Computed values

CsCl-type AuLi, lattice parameters set to AuZn values
functional: BLYP
elastic constant C44: 21.69 GPa
Poisson's ratio (Hill average): 0.365

VCo2Si6 (space group P-3m1)
functional: PBE
formation energy: -0.3 eV per atom

ordered Sn0.75Si0.25 (space group P3m1), -3% (0001) biaxial strain
functional: GFN1-xTB (tight binding)
volume: 30 Å³ per atom

BaPbSn2O6 (space group P4/mmm)
functional: PBE
mean electron effective mass: 0.20 electron masses

IrInP (space group F-43m)
functional: LDA
volume: 18 Å³ per atom

YGaSn (space group P-62m)
functional: LDA
density of states within about 0.2 eV of the Fermi level: 0.361 states/eV per atom

Sr2SbCl (space group P4/mmm)
functional: SevenNet-l3i5 (machine-learned potential)
volume: 35 Å³ per atom

Mo2Ti3N5 (space group I4/mmm)
functional: r2SCAN
formation energy: -1.3 eV per atom

Ti3SiO8 (space group Cmmm), strained +2.4% in shear between [010] and [100]
functional: rigid-ion Morse (force field)
energy relative to the unstrained cell: 1.957 meV/atom
shear stress: 2.634 GPa

Cd3InScO6 (space group R3m)
functional: PBEsol
hole mass (harmonic mean over directions): 1.129 m_e

KSnAs (space group P63mc)
functional: PBEsol
bulk modulus: 27 GPa

cubic perovskite BTO, at p = 4.5 GPa
functional: GW (G0W0@PBE)
calculated band gap: 3.1 eV
experiment: BaTiO3 (Pm-3m) at ambient pressure: band gap 3.41 eV (thermal gap from high-temperature equilibrium conductivity (above 600 C), conductivity minimum vs PO2)

ordered Ge0.75Si0.25 (space group P3m1), strained +4.5% in shear between [0001] and [11-20]
functional: SCAN
calculated band gap: 0.2 eV

ScCu3In2O6 (space group C2/m), -0.8% (001) biaxial strain
functional: WC
mean electron effective mass: 0.58 electron masses

Ca2TiMnO6 (space group P4/mmm)
functional: SevenNet-l3i5 (machine-learned potential)
remark: not the ground state; without LO-TO splitting
highest zone-center phonon frequency: 701 cm⁻¹

SnGe4Si7 (space group Cm), +2.25% uniaxial strain along [010], other dimensions held
functional: r2SCAN
hole mass (harmonic mean over directions): 0.160 m_e
energy relative to the unstrained cell: 5.643 meV/atom
uniaxial stress, positive in tension: 3.565 GPa

AlNbO4 (space group P-4m2)
functional: HSEsol
calculated smallest direct gap: 3.603 eV

K4AgAlSn2 (space group C2/m)
functional: PBE
calculated band gap: 0.3 eV

ordered Zr0.5Ti0.5S2 (space group P-4m2), at p = 8 GPa
functional: r2SCAN
calculated band gap: 0.4 eV

Ge2Si5C (space group Pm)
functional: PBE
volume: 18 Å³ per atom

Ba2BiTaO6 (space group P4/mmm)
functional: PBEsol
density of states within about 0.2 eV of the Fermi level: 0.085 states/eV per atom

CaGa5 (space group F-43m), at 2 GPa
functional: PBE
volume: 20 Å³ per atom

Co2TiRuSi8 (space group Pmm2)
functional: MACE-MPA-0 (machine-learned potential)
remark: without LO-TO splitting
highest zone-center phonon frequency: 443 cm⁻¹

Pb2SnTe4 (space group Ama2)
functional: MACE-MPA-0 (machine-learned potential)
remark: without LO-TO splitting
highest zone-center phonon frequency: 164 cm⁻¹